First-principles data

Ge monovacancy in the vicinity of the Si0.75Ge0.25(110)/SiO2 interface with Si0.75Ge0.25 epitaxially strained to Si, depth in Si0.75Ge0.25 = 6.8 Å relative to interface 1, first-shell neighbours 1×Ge, 3×Si by HSE06 (remark: one site in one model; one charge is only metastable; the defect moves or rebonds away from this site; this method missed its lab check) => energy of the -2/-3 transition level relative to the valence-band edge of Si0.75Ge0.25 1.29 eV, (-2/-3) charge transition level below the CBM of Si0.75Ge0.25 -0.39 eV, ε(-2/-3) − E_VBM, a-SiO2 5.11 eV, conduction band minimum of amorphous SiO2 minus the (-2/-3) charge transition level 2.36 eV